Relaxed structures from a DFT study of GaMe3 adsorbed on TiN(111), with a full layer of F in the places of the next N

They can include metastable forms and reference structures, such as a clean host or a free molecule. Learned potentials proposed many of the starting structures, and made any amorphous part.

A slab (C3F12GaH9N36O12Ti48), relaxed in r2SCAN+rVV10 with the first 48 atoms held:
121
Lattice="10.3475 0 0 -5.1737 8.9612 0 0 0 30" pbc="T T F"
O 1.725 0 5
O 6.898 0 5
O -0.862 1.494 5
O 4.311 1.494 5
O 1.725 2.987 5
O 6.898 2.987 5
O -0.862 4.481 5
O 4.311 4.481 5
O -3.449 5.974 5
O 1.725 5.974 5
O -0.862 7.468 5
O 4.311 7.468 5
Ti 3.449 0 5.95
Ti 8.623 0 5.95
Ti 0.862 1.494 5.95
Ti 6.036 1.494 5.95
Ti -1.725 2.987 5.95
Ti 3.449 2.987 5.95
Ti 0.862 4.481 5.95
Ti 6.036 4.481 5.95
Ti -1.725 5.974 5.95
Ti 3.449 5.974 5.95
Ti -4.311 7.468 5.95
Ti 0.862 7.468 5.95
N 0 0 7.17
N 5.174 0 7.17
N 2.587 1.494 7.17
N 7.761 1.494 7.17
N 0 2.987 7.17
N 5.174 2.987 7.17
N -2.587 4.481 7.17
N 2.587 4.481 7.17
N 0 5.974 7.17
N 5.174 5.974 7.17
N -2.587 7.468 7.17
N 2.587 7.468 7.17
Ti 1.725 0 8.389
Ti 6.898 0 8.389
Ti -0.862 1.494 8.389
Ti 4.311 1.494 8.389
Ti 1.725 2.987 8.389
Ti 6.898 2.987 8.389
Ti -0.862 4.481 8.389
Ti 4.311 4.481 8.389
Ti -3.449 5.974 8.389
Ti 1.725 5.974 8.389
Ti -0.862 7.468 8.389
Ti 4.311 7.468 8.389
N 3.454 0.001 9.625
N 8.626 0.005 9.635
N 0.861 1.5 9.625
N 6.037 1.495 9.617
N -1.718 2.988 9.626
N 3.452 2.992 9.635
N 0.862 4.482 9.617
N 6.033 4.486 9.626
N -1.722 5.978 9.636
N 3.456 5.975 9.624
N -4.311 7.467 9.617
N 0.86 7.473 9.625
Ti 5.182 0.015 10.867
Ti 2.58 1.481 10.872
Ti 7.747 1.506 10.877
Ti 0.009 3.003 10.874
Ti 5.192 2.982 10.873
Ti 2.572 4.495 10.866
Ti 7.752 4.466 10.862
Ti 0.017 5.968 10.877
Ti 5.184 5.989 10.878
Ti -2.601 7.481 10.873
Ti 2.579 7.454 10.866
Ti -5.154 8.956 10.866
N 6.897 2.984 12.034
N 1.723 5.972 12.031
N -3.45 8.959 12.031
N 6.888 0.007 12.092
N -0.86 1.507 12.116
N 4.32 1.487 12.093
N 1.714 2.991 12.092
N -0.85 4.475 12.097
N 4.322 4.49 12.116
N 6.887 5.981 12.095
N -0.857 7.475 12.115
N 4.321 7.46 12.091
Ti 3.388 0.024 13.179
Ti 0.912 1.449 13.18
Ti 6.059 1.54 13.175
Ti 3.436 2.969 13.172
Ti 8.559 3.022 13.186
Ti 6.098 4.44 13.188
Ti 0.901 4.525 13.176
Ti -1.742 5.949 13.175
Ti 3.384 5.998 13.181
Ti 0.92 7.431 13.179
Ti -4.287 7.522 13.177
Ti 3.44 8.935 13.17
F 5.174 5.985 14.339
F 5.175 0.004 14.354
F 10.328 0.013 14.436
F 7.775 1.477 14.415
F 0.007 2.994 14.352
F 5.155 2.994 14.43
F 2.609 4.47 14.437
F -0.01 5.983 14.414
F -2.573 7.459 14.431
F 2.599 1.514 14.476
F -2.57 4.507 14.535
F 2.6 7.488 14.478
H -1.121 2.438 16.661
H 5.265 4.329 16.669
H -1.442 6.825 16.714
H 7.557 1.951 17.015
H -0.194 5.607 17.046
H 5.692 6.029 16.952
Ga -2.55 4.531 17.157
C 8.351 2.651 17.276
C 5.893 5.001 17.256
C -1.196 5.944 17.311
H 8.64 2.45 18.313
H 5.575 4.9 18.299
H -1.168 6.269 18.356

A slab (C3F12GaH9N36O12Ti48), relaxed in r2SCAN+rVV10 with the first 48 atoms held:
121
Lattice="10.3475 0 0 -5.1737 8.9612 0 0 0 30" pbc="T T F"
O 1.725 0 5
O 6.898 0 5
O -0.862 1.494 5
O 4.311 1.494 5
O 1.725 2.987 5
O 6.898 2.987 5
O -0.862 4.481 5
O 4.311 4.481 5
O -3.449 5.974 5
O 1.725 5.974 5
O -0.862 7.468 5
O 4.311 7.468 5
Ti 3.449 0 5.95
Ti 8.623 0 5.95
Ti 0.862 1.494 5.95
Ti 6.036 1.494 5.95
Ti -1.725 2.987 5.95
Ti 3.449 2.987 5.95
Ti 0.862 4.481 5.95
Ti 6.036 4.481 5.95
Ti -1.725 5.974 5.95
Ti 3.449 5.974 5.95
Ti -4.311 7.468 5.95
Ti 0.862 7.468 5.95
N 0 0 7.17
N 5.174 0 7.17
N 2.587 1.494 7.17
N 7.761 1.494 7.17
N 0 2.987 7.17
N 5.174 2.987 7.17
N -2.587 4.481 7.17
N 2.587 4.481 7.17
N 0 5.974 7.17
N 5.174 5.974 7.17
N -2.587 7.468 7.17
N 2.587 7.468 7.17
Ti 1.725 0 8.389
Ti 6.898 0 8.389
Ti -0.862 1.494 8.389
Ti 4.311 1.494 8.389
Ti 1.725 2.987 8.389
Ti 6.898 2.987 8.389
Ti -0.862 4.481 8.389
Ti 4.311 4.481 8.389
Ti -3.449 5.974 8.389
Ti 1.725 5.974 8.389
Ti -0.862 7.468 8.389
Ti 4.311 7.468 8.389
N 3.454 0.001 9.625
N 8.625 0.005 9.635
N 0.861 1.5 9.625
N 6.037 1.495 9.617
N -1.718 2.988 9.626
N 3.452 2.992 9.635
N 0.862 4.482 9.617
N 6.033 4.487 9.626
N -1.722 5.979 9.636
N 3.456 5.975 9.624
N -4.311 7.467 9.617
N 0.86 7.473 9.625
Ti 5.182 0.015 10.867
Ti 2.58 1.482 10.872
Ti 7.747 1.507 10.877
Ti 0.008 3.003 10.875
Ti 5.192 2.982 10.874
Ti 2.572 4.495 10.866
Ti 7.752 4.466 10.861
Ti 0.018 5.969 10.877
Ti 5.183 5.989 10.877
Ti -2.601 7.481 10.874
Ti 2.579 7.455 10.867
Ti -5.154 8.956 10.866
N 6.897 2.985 12.033
N 1.723 5.972 12.031
N -3.45 8.959 12.031
N 6.888 0.007 12.093
N -0.86 1.507 12.117
N 4.321 1.487 12.093
N 1.715 2.991 12.092
N -0.85 4.475 12.096
N 4.322 4.49 12.116
N 6.887 5.981 12.096
N -0.857 7.476 12.115
N 4.321 7.461 12.09
Ti 3.388 0.025 13.179
Ti 0.912 1.449 13.18
Ti 6.059 1.54 13.175
Ti 3.436 2.969 13.172
Ti 8.558 3.022 13.187
Ti 6.098 4.441 13.188
Ti 0.9 4.525 13.175
Ti -1.741 5.949 13.175
Ti 3.384 5.998 13.18
Ti 0.919 7.431 13.179
Ti -4.289 7.523 13.176
Ti 3.441 8.936 13.171
F 5.174 5.985 14.339
F 5.175 0.004 14.354
F 10.328 0.013 14.437
F 7.775 1.478 14.416
F 0.007 2.995 14.351
F 5.156 2.995 14.431
F 2.609 4.471 14.436
F -0.011 5.983 14.415
F -2.574 7.459 14.429
F 2.598 1.515 14.476
F -2.57 4.511 14.535
F 2.6 7.488 14.478
H -1.098 2.501 16.661
H 5.275 4.367 16.672
H -1.441 6.88 16.693
H 5.694 6.071 16.945
H 7.582 2.004 17.012
H -0.188 5.676 17.055
Ga -2.54 4.585 17.153
C 8.371 2.709 17.276
C 5.902 5.046 17.254
C -1.196 6.009 17.303
H 8.659 2.509 18.313
H 5.588 4.948 18.298
H -1.185 6.347 18.345

A slab (C3F12GaH9N36O12Ti48), relaxed in r2SCAN+rVV10 with the first 48 atoms held:
121
Lattice="10.3475 0 0 -5.1737 8.9612 0 0 0 30" pbc="T T F"
O 1.725 0 5
O 6.898 0 5
O -0.862 1.494 5
O 4.311 1.494 5
O 1.725 2.987 5
O 6.898 2.987 5
O -0.862 4.481 5
O 4.311 4.481 5
O -3.449 5.974 5
O 1.725 5.974 5
O -0.862 7.468 5
O 4.311 7.468 5
Ti 3.449 0 5.95
Ti 8.623 0 5.95
Ti 0.862 1.494 5.95
Ti 6.036 1.494 5.95
Ti -1.725 2.987 5.95
Ti 3.449 2.987 5.95
Ti 0.862 4.481 5.95
Ti 6.036 4.481 5.95
Ti -1.725 5.974 5.95
Ti 3.449 5.974 5.95
Ti -4.311 7.468 5.95
Ti 0.862 7.468 5.95
N 0 0 7.17
N 5.174 0 7.17
N 2.587 1.494 7.17
N 7.761 1.494 7.17
N 0 2.987 7.17
N 5.174 2.987 7.17
N -2.587 4.481 7.17
N 2.587 4.481 7.17
N 0 5.974 7.17
N 5.174 5.974 7.17
N -2.587 7.468 7.17
N 2.587 7.468 7.17
Ti 1.725 0 8.389
Ti 6.898 0 8.389
Ti -0.862 1.494 8.389
Ti 4.311 1.494 8.389
Ti 1.725 2.987 8.389
Ti 6.898 2.987 8.389
Ti -0.862 4.481 8.389
Ti 4.311 4.481 8.389
Ti -3.449 5.974 8.389
Ti 1.725 5.974 8.389
Ti -0.862 7.468 8.389
Ti 4.311 7.468 8.389
N 3.455 0.001 9.625
N 8.625 0.005 9.635
N 0.86 1.5 9.625
N 6.037 1.496 9.617
N -1.718 2.988 9.625
N 3.452 2.992 9.635
N 0.862 4.481 9.617
N 6.033 4.486 9.625
N -1.722 5.979 9.636
N 3.456 5.976 9.625
N -4.31 7.468 9.617
N 0.861 7.473 9.625
Ti 5.184 0.016 10.867
Ti 2.579 1.48 10.866
Ti 7.746 1.507 10.873
Ti 0.009 3.003 10.878
Ti 5.192 2.982 10.877
Ti 2.571 4.495 10.866
Ti 7.752 4.466 10.861
Ti 0.019 5.968 10.873
Ti 5.183 5.99 10.874
Ti -2.601 7.48 10.877
Ti 2.58 7.456 10.873
Ti -5.154 8.955 10.866
N 6.896 2.985 12.032
N 1.723 5.972 12.033
N -3.45 8.958 12.031
N 6.888 0.005 12.094
N -0.859 1.506 12.115
N 4.323 1.489 12.093
N 1.712 2.993 12.091
N -0.851 4.474 12.095
N 4.321 4.49 12.115
N 6.888 5.982 12.096
N -0.858 7.476 12.115
N 4.321 7.461 12.093
Ti 3.39 0.033 13.177
Ti 0.916 1.448 13.18
Ti 6.067 1.538 13.177
Ti 3.429 2.967 13.17
Ti 8.557 3.019 13.185
Ti 6.098 4.443 13.185
Ti 0.896 4.529 13.179
Ti -1.738 5.946 13.175
Ti 3.386 5.995 13.181
Ti 0.914 7.428 13.18
Ti -4.29 7.521 13.178
Ti 3.44 8.941 13.172
F 0.005 2.986 14.338
F 5.177 0.005 14.354
F 10.329 0.013 14.436
F 7.785 1.483 14.432
F 5.148 2.999 14.412
F 2.607 4.471 14.437
F -0.019 5.989 14.432
F 5.176 5.977 14.355
F -2.564 7.465 14.413
F 2.598 1.515 14.478
F -2.572 4.503 14.534
F 2.599 7.488 14.477
H 6.607 2.222 16.717
H -0.011 4.582 16.706
H 6.429 6.626 16.733
H -0.516 2.893 16.92
H 5.399 3.499 16.975
H -2.209 7.04 16.984
Ga -2.553 4.477 17.157
C 6.376 3.126 17.285
C -0.674 3.916 17.26
C -3.017 6.379 17.298
H 6.293 2.827 18.335
H -0.367 3.963 18.31
H -3.232 6.598 18.349

A slab (C3F12GaH9N36O12Ti48), relaxed in r2SCAN+rVV10 with the first 48 atoms held:
121
Lattice="10.3475 0 0 -5.1737 8.9612 0 0 0 30" pbc="T T F"
O 1.725 0 5
O 6.898 0 5
O -0.862 1.494 5
O 4.311 1.494 5
O 1.725 2.987 5
O 6.898 2.987 5
O -0.862 4.481 5
O 4.311 4.481 5
O -3.449 5.974 5
O 1.725 5.974 5
O -0.862 7.468 5
O 4.311 7.468 5
Ti 3.449 0 5.95
Ti 8.623 0 5.95
Ti 0.862 1.494 5.95
Ti 6.036 1.494 5.95
Ti -1.725 2.987 5.95
Ti 3.449 2.987 5.95
Ti 0.862 4.481 5.95
Ti 6.036 4.481 5.95
Ti -1.725 5.974 5.95
Ti 3.449 5.974 5.95
Ti -4.311 7.468 5.95
Ti 0.862 7.468 5.95
N 0 0 7.17
N 5.174 0 7.17
N 2.587 1.494 7.17
N 7.761 1.494 7.17
N 0 2.987 7.17
N 5.174 2.987 7.17
N -2.587 4.481 7.17
N 2.587 4.481 7.17
N 0 5.974 7.17
N 5.174 5.974 7.17
N -2.587 7.468 7.17
N 2.587 7.468 7.17
Ti 1.725 0 8.389
Ti 6.898 0 8.389
Ti -0.862 1.494 8.389
Ti 4.311 1.494 8.389
Ti 1.725 2.987 8.389
Ti 6.898 2.987 8.389
Ti -0.862 4.481 8.389
Ti 4.311 4.481 8.389
Ti -3.449 5.974 8.389
Ti 1.725 5.974 8.389
Ti -0.862 7.468 8.389
Ti 4.311 7.468 8.389
N 3.456 0.001 9.625
N 8.626 0.005 9.634
N 0.86 1.499 9.626
N 6.035 1.494 9.617
N -1.718 2.989 9.625
N 3.452 2.991 9.635
N 0.864 4.481 9.617
N 6.035 4.486 9.625
N -1.722 5.979 9.635
N 3.455 5.975 9.625
N -4.311 7.47 9.617
N 0.859 7.474 9.624
Ti 5.182 0.016 10.879
Ti 2.578 1.48 10.86
Ti 7.746 1.508 10.865
Ti 0.01 3.002 10.872
Ti 5.193 2.982 10.872
Ti 2.573 4.492 10.878
Ti 7.754 4.469 10.876
Ti 0.019 5.968 10.866
Ti 5.183 5.988 10.866
Ti -2.601 7.481 10.872
Ti 2.579 7.454 10.864
Ti -5.157 8.956 10.878
N 6.897 2.985 12.032
N 1.724 5.971 12.03
N -3.451 8.958 12.033
N 6.886 0.005 12.09
N -0.852 1.502 12.116
N 4.323 1.486 12.095
N 1.714 2.995 12.096
N -0.855 4.474 12.094
N 4.316 4.489 12.115
N 6.888 5.978 12.094
N -0.859 7.48 12.115
N 4.324 7.463 12.093
Ti 3.382 0.031 13.187
Ti 0.926 1.456 13.186
Ti 6.071 1.544 13.178
Ti 3.438 2.958 13.174
Ti 8.561 3.006 13.181
Ti 6.086 4.439 13.181
Ti 0.88 4.534 13.175
Ti -1.734 5.957 13.173
Ti 3.39 6.009 13.177
Ti 0.917 7.423 13.179
Ti -4.279 7.509 13.177
Ti 3.428 8.94 13.17
F 5.183 0.002 14.333
F 10.322 0.005 14.408
F 7.78 1.483 14.438
F 0.005 2.992 14.356
F 5.155 2.996 14.435
F 2.604 4.478 14.407
F -0.019 5.987 14.436
F 5.176 5.978 14.355
F -2.567 7.459 14.438
F 2.606 1.52 14.534
F -2.574 4.501 14.475
F 2.597 7.489 14.478
H 5.179 0.973 16.831
H 0.129 1.249 16.794
H 3.68 3.908 16.814
H -0.969 8.45 16.775
H 1.91 4.008 16.927
H -4.254 8.622 16.883
Ga 2.675 1.546 17.15
C 4.31 0.465 17.251
C 0.921 0.676 17.28
C 2.796 3.498 17.307
H 4.523 0.284 18.31
H 0.66 0.609 18.342
H 2.879 3.743 18.371

A slab (C3F12GaH9N36O12Ti48), relaxed in rev-vdW-DF2 with the first 48 atoms held:
121
Lattice="10.362 0 0 -5.181 8.9737 0 0 0 30.042" pbc="T T F"
O 1.727 0 5.007
O 6.908 0 5.007
O -0.863 1.496 5.007
O 4.317 1.496 5.007
O 1.727 2.991 5.007
O 6.908 2.991 5.007
O -0.863 4.487 5.007
O 4.317 4.487 5.007
O -3.454 5.982 5.007
O 1.727 5.982 5.007
O -0.863 7.479 5.007
O 4.317 7.479 5.007
Ti 3.454 0 5.958
Ti 8.635 0 5.958
Ti 0.863 1.496 5.958
Ti 6.045 1.496 5.958
Ti -1.727 2.991 5.958
Ti 3.454 2.991 5.958
Ti 0.863 4.487 5.958
Ti 6.045 4.487 5.958
Ti -1.727 5.982 5.958
Ti 3.454 5.982 5.958
Ti -4.317 7.479 5.958
Ti 0.863 7.479 5.958
N 0 0 7.18
N 5.181 0 7.18
N 2.591 1.496 7.18
N 7.772 1.496 7.18
N 0 2.991 7.18
N 5.181 2.991 7.18
N -2.591 4.487 7.18
N 2.591 4.487 7.18
N 0 5.982 7.18
N 5.181 5.982 7.18
N -2.591 7.479 7.18
N 2.591 7.479 7.18
Ti 1.727 0 8.401
Ti 6.908 0 8.401
Ti -0.863 1.496 8.401
Ti 4.317 1.496 8.401
Ti 1.727 2.991 8.401
Ti 6.908 2.991 8.401
Ti -0.863 4.487 8.401
Ti 4.317 4.487 8.401
Ti -3.454 5.982 8.401
Ti 1.727 5.982 8.401
Ti -0.863 7.479 8.401
Ti 4.317 7.479 8.401
N 3.459 0.001 9.639
N 8.637 0.004 9.647
N 0.862 1.501 9.639
N 6.045 1.497 9.633
N -1.722 2.992 9.64
N 3.457 2.995 9.647
N 0.864 4.488 9.633
N 6.042 4.492 9.64
N -1.725 5.987 9.648
N 3.46 5.984 9.639
N -4.317 7.479 9.633
N 0.862 7.483 9.639
Ti 5.188 0.012 10.884
Ti 2.585 1.486 10.881
Ti 7.76 1.507 10.886
Ti 0.007 3.004 10.888
Ti 5.196 2.987 10.886
Ti 2.579 4.498 10.882
Ti 7.765 4.476 10.878
Ti 0.015 5.978 10.886
Ti 5.189 5.995 10.888
Ti -2.602 7.489 10.886
Ti 2.585 7.468 10.881
Ti -5.166 8.97 10.882
N 1.727 -0.001 12.058
N 6.9 0.004 12.107
N -0.861 1.506 12.128
N 4.325 1.492 12.107
N 1.719 2.995 12.106
N 6.907 2.99 12.06
N -0.855 4.482 12.109
N 4.324 4.495 12.128
N 1.726 5.982 12.058
N 6.899 5.988 12.11
N -0.86 7.485 12.127
N 4.324 7.473 12.106
Ti 3.405 0.023 13.197
Ti 0.906 1.461 13.197
Ti 6.066 1.532 13.193
Ti 3.441 2.974 13.192
Ti 8.585 3.015 13.2
Ti 0.891 4.525 13.193
Ti 6.09 4.455 13.2
Ti -1.738 5.963 13.193
Ti 3.403 6.002 13.197
Ti 0.907 7.447 13.197
Ti -4.299 7.521 13.193
Ti 3.445 8.954 13.192
F 5.184 0.004 14.4
F 0.007 2.998 14.393
F 5.184 5.992 14.396
F 10.349 0.01 14.466
F 2.598 1.51 14.502
F 7.782 1.487 14.459
F 5.168 2.996 14.456
F -2.58 4.505 14.537
F 2.606 4.481 14.465
F -0.009 5.989 14.459
F -2.58 7.474 14.456
F 2.599 7.492 14.502
H 8.454 2.067 16.916
H 5.338 5.221 16.886
H -0.742 6.364 16.931
H -0.434 3.082 17.004
H 5.464 3.441 17.05
H -2.353 7.133 17.086
Ga -2.557 4.55 17.349
C -1.436 2.92 17.425
C 5.832 4.404 17.431
C -1.703 6.332 17.463
H -1.309 2.639 18.483
H 5.525 4.486 18.486
H -1.494 6.545 18.525

A slab (C3F12GaH9N36O12Ti48), relaxed in vdW-DF2 with the first 48 atoms held:
121
Lattice="10.6041 0 0 -5.3021 9.1834 0 0 0 30.744" pbc="T T F"
O 1.768 0 5.124
O 7.069 0 5.124
O -0.883 1.531 5.124
O 4.418 1.531 5.124
O 1.768 3.061 5.124
O 7.069 3.061 5.124
O -0.883 4.592 5.124
O 4.418 4.592 5.124
O -3.535 6.122 5.124
O 1.768 6.122 5.124
O -0.883 7.653 5.124
O 4.418 7.653 5.124
Ti 3.534 0 6.098
Ti 8.837 0 6.098
Ti 0.883 1.531 6.098
Ti 6.186 1.531 6.098
Ti -1.768 3.061 6.098
Ti 3.534 3.061 6.098
Ti 0.883 4.592 6.098
Ti 6.186 4.592 6.098
Ti -1.768 6.122 6.098
Ti 3.534 6.122 6.098
Ti -4.418 7.653 6.098
Ti 0.883 7.653 6.098
N 0 0 7.348
N 5.302 0 7.348
N 2.651 1.531 7.348
N 7.953 1.531 7.348
N 0 3.061 7.348
N 5.302 3.061 7.348
N -2.651 4.592 7.348
N 2.651 4.592 7.348
N 0 6.122 7.348
N 5.302 6.122 7.348
N -2.651 7.653 7.348
N 2.651 7.653 7.348
Ti 1.768 0 8.597
Ti 7.069 0 8.597
Ti -0.883 1.531 8.597
Ti 4.418 1.531 8.597
Ti 1.768 3.061 8.597
Ti 7.069 3.061 8.597
Ti -0.883 4.592 8.597
Ti 4.418 4.592 8.597
Ti -3.535 6.122 8.597
Ti 1.768 6.122 8.597
Ti -0.883 7.653 8.597
Ti 4.418 7.653 8.597
N 3.538 0.001 9.861
N 8.838 0.004 9.867
N 0.883 1.535 9.861
N 6.187 1.532 9.856
N -1.763 3.062 9.861
N 3.537 3.064 9.867
N 0.883 4.593 9.856
N 6.184 4.596 9.861
N -1.765 6.126 9.868
N 3.539 6.124 9.861
N -4.418 7.653 9.856
N 0.883 7.656 9.861
Ti 5.308 0.011 11.132
Ti 2.646 1.522 11.139
Ti 7.943 1.54 11.142
Ti 0.006 3.073 11.142
Ti 5.316 3.057 11.139
Ti 2.64 4.602 11.13
Ti 7.948 4.582 11.126
Ti 0.013 6.118 11.142
Ti 5.309 6.133 11.144
Ti 2.646 7.644 11.135
Ti -2.662 7.662 11.139
Ti -5.288 9.179 11.13
N 7.064 0.004 12.389
N -0.883 1.538 12.408
N 4.423 1.528 12.389
N 1.762 3.064 12.389
N 7.068 3.059 12.358
N -0.876 4.589 12.391
N 4.424 4.597 12.408
N 1.766 6.121 12.356
N 7.063 6.128 12.391
N 4.424 7.649 12.388
N -0.881 7.657 12.408
N -3.535 9.182 12.356
Ti 3.5 0.018 13.5
Ti 0.915 1.503 13.501
Ti 6.197 1.554 13.496
Ti 3.523 3.048 13.497
Ti 8.797 3.087 13.502
Ti 0.908 4.617 13.497
Ti 6.227 4.569 13.502
Ti -1.781 6.101 13.497
Ti 3.493 6.138 13.502
Ti 0.92 7.634 13.5
Ti -4.407 7.687 13.498
Ti 3.53 9.164 13.497
F 5.303 0.002 14.725
F 0.004 3.067 14.719
F 5.304 6.13 14.713
F 10.595 0.009 14.774
F 2.656 1.541 14.802
F 7.959 1.525 14.757
F 5.295 3.065 14.764
F -2.644 4.604 14.845
F 2.663 4.588 14.774
F -0.004 6.126 14.758
F -2.645 7.65 14.764
F 2.657 7.663 14.804
H -0.858 2.757 17.193
H 5.458 4.007 17.211
H -1.905 7.099 17.22
H 8.133 2.019 17.348
H 5.633 5.775 17.321
H -0.463 6.066 17.372
C 8.802 2.787 17.741
Ga -2.637 4.622 17.668
C 5.96 4.821 17.738
C -1.463 6.261 17.762
H 9.018 2.545 18.787
H 5.645 4.784 18.785
H -1.366 6.557 18.811
